Calculated properties

Calculations on GeHfSiN4 (space group P21/m) with DFT (PBEsol) (remark: doubtful: the cell and its end members may not have kept one structure) yield a ΔH_mix relative to GeSi2N4 (P21/m) and GeHf2N4 (P21/m) of 55.32 meV per atom.